First-principles data

r²SCAN+D3 run on Mg(OH)2·H2O [P1] finished: E_f = -1.56 eV per atom
r2SCAN meta-GGA run on BaSn₄ [I-4m2] finished: E_f = -0.15 eV per atom
GGA-PBE run on Hf3GeO8 [P1] finished: E_f = -2.96 eV per atom
HSE06 hybrid DFT run on Ba₂VSi₂O₇Br [P4bm] finished: E_f = -2.92 eV per atom